Calculated properties

| Compound | Space group | Case | Method | Remark | Result | lab value |
|---|---|---|---|---|---|---|
| Ta2Li | P21/m | at 20 GPa | HSE06 hybrid DFT | - | calculated energy gap 0.0 eV | - |
| Ag1 O1 | P42/mmc | - | HSE06 hybrid DFT | - | lowest zone-center optical phonon frequency (negative if imaginary) 120.8 cm^-1 | - |
| Ba3 S2 Se4 Sr3 | C2 | - | SCAN+rVV10 | - | mean atomic volume 32 Å³ per atom | - |
| Al2 Ga3 P2 Sb3 | R3m | shear strain of +6.75% between the [11-20] and [1-100] directions | HISS | - | calculated energy gap 0.5 eV | - |
| Ti4Cr | I4/m | +3% biaxial strain in the (001) plane | HSE12s | - | mean atomic volume 17 Å³ per atom | - |
| Li2 S1 Se2 Si1 | Imm2 | - | TPSS | doubtful: it includes the strain energy of another functional's geometry | enthalpy of formation -0.9 eV atom⁻¹ | - |
| Cl6 Cs1 I1 | R-3m | - | HSE06 hybrid DFT | - | calculated energy gap 2.9 eV | - |
| ZnHg3Se4 | Amm2 | - | HSE06 hybrid DFT | - | mean atomic volume 29 Å³ per atom | - |
| F2 Hg1 | Pnma | [100] axis strained uniaxially by +2% | r2SCAN meta-GGA | - | lowest zone-center optical phonon frequency (negative if imaginary) 38.53 cm^-1 | - |
| K2PdSe2 | Cmc21 | on the lattice of K2PdS2 | r2SCAN meta-GGA | without LO-TO splitting | ω_max(Γ) 257 cm^-1 | - |
| C2 Mo1 Nb2 Ta1 | P3m1 | - | WC | - | density of states within about 0.2 eV of the Fermi energy 0.372 states/eV per atom | - |
| zinc-blende ZnSe | F-43m | -1.5% uniaxial strain along [111] | DFT (PBEsol) | - | lowest zone-center optical phonon frequency (negative if imaginary) 211.4 cm^-1; κ_l,avg (300 K) 19.91 W/(m K); κ_ph(300 K) perpendicular to the c axis 19.32 W/(m K); lattice thermal conductivity κ_L along c at 300 K 21.11 W/(m K); orientation-averaged phonon thermal conductivity at 300 K for isotopically pure material 20.96 W/(m K) | unstrained ZnSe (F-43m): thermal conductivity 18 W/(m K) (polycrystal, CVD); unstrained ZnSe (cubic, F-43m): thermal conductivity 18 W/(m K) (single crystal) |
| CaNi2Al | R-3m | - | PET-OMat-S (machine-learned potential) | without LO-TO splitting | ω_max(Γ) 366 cm^-1 | - |
| Li2 O3 Pt1 | C2/m | P = 5 GPa | SevenNet-l3i5 (machine-learned potential) | - | mean atomic volume 9 Å³ per atom | - |
| SbAlSe3 | R3m | - | rVV10 | - | mean atomic volume 25 Å³ per atom | - |
| Ni1 Pd5 | P4/mmm | - | HISS | - | density of states within about 0.2 eV of the Fermi energy 0.415 states/eV per atom; spin polarization ratio near the Fermi energy -59.13 %; largest on-site spin moment 1.481 Bohr magnetons | - |